TaBiPb₂O₆ (space group Amm2), biaxially strained by -1% in the (001) plane / DFT-PBEsol / calculated band gap 1.4 eV
NbTaAg₂O₆ (space group R3) / HSE06@PBE / calculated band gap 3.9 eV
GeSi₂N₄ (space group Pm), uniaxial strain ∥ [001]: -0.8% / GFN1-xTB (tight binding) / calculated band gap 3.8 eV
SnTaSe₄, two-dimensional structure, +4.8% in-plane biaxial strain / DFT-r2SCAN / calculated band gap 0.0 eV
c-boron nitride / r2SCAN+D3(BJ)-ATM / calculated band gap 5.0 eV [experiment: band gap = 6.4 eV (zincblende, 300 K, indirect)]
ordered W₀.₅Mo₀.₅S₂, two-dimensional structure / DFT (LDA) / calculated band gap 1.7 eV
AlInSeTe (space group P3m1), biaxially strained by +1.6% in the (0001) plane / rev-vdW-DF2 / calculated band gap 0.3 eV
cubic PbTiO3 (space group Pm-3m) / HSE03 / calculated band gap 2.5 eV
Au₃Pd (space group I4/mmm), uniaxial strain ∥ [001]: +1.5% / vdW-DF-cx / calculated band gap 0.0 eV
Al₅P₃N₂ (space group R3m) / DFT-r2SCAN / calculated band gap 0.3 eV
ordered W₀.₅Mo₀.₅Zn₆ (space group R-3m) / DFT-PBEsol / calculated band gap 0.0 eV
silane (SiH₄) (space group Cmcm), fixed GeH₄ cell / DFT-PBEsol / calculated band gap 0.0 eV
Ga₄Cu₄NiIr (space group P4mm), uniaxial strain ∥ [001]: -2.25% / DFT-PBEsol / calculated band gap 0.0 eV
MoWS₃Se (space group P3m1) / GW (G0W0 from PBE) / calculated band gap 1.2 eV
Na₆AsPSe₈ (space group P-4) / mBJ / calculated band gap 1.5 eV
In2ClI (space group Amm2) / HSE06@PBE / calculated band gap 1.5 eV